Zr₃SSe₃Te₂ in P3m1, no. 156, -2.4% biaxial strain in the (0001) plane | HSE06+D3(BJ) | calculated band-gap energy 0.00 eV
NiCuAsO in P4/nmm, no. 129 | DFT-PBEsol | volume 15.1 Å³/atom
Mg2PbSe2Te in Cmc21 | PET-MAD-S 1.6 (machine-learned potential) (remark: doubtful: it relaxed to a cell whose proportions differ from the given one's by over 8%) | G_Hill 8.08 GPa | E_Hill 22.32 GPa | Hill-averaged Poisson ratio 0.381 | aggregate compressional wave velocity VP 2.971 km/s | vt (polycrystal) 1.304 km/s | θD from the mean sound velocity 138.8 K
In3GaNAs3 in R3m | DFT-HSE06 | calculated band-gap energy 0.00 eV